Si(111):OH (one OH bound to each first-layer Si), etch step (*Si)3Si(OH) + HCl(g) → (*Si)3SiCl + H2O(g) (HCl replacing OH), in-plane cell area of 1.15 nm² by r²SCAN+rVV10 → change in supercell dipole along the outward surface normal, from the pre-reaction surface to the post-reaction surface free of gaseous products -0.15 e Å